crystal	case	method	remark	C_Q(⁶⁷Zn) [MHz]
InGaZnO4 in the amorphous state	Zn atom (bonded to 5 O; 2.52 Å from the defect) at interstitial H (charge +1; as a hydroxyl; nearest metals Ga at 2.4 Å, Zn at 2.4 Å, Zn at 2.5 Å, Zn at 2.8 Å and Ga at 2.9 Å)	HSE06 on r2SCAN geometries	such values missed their lab check; a learned potential made the glass	-22.4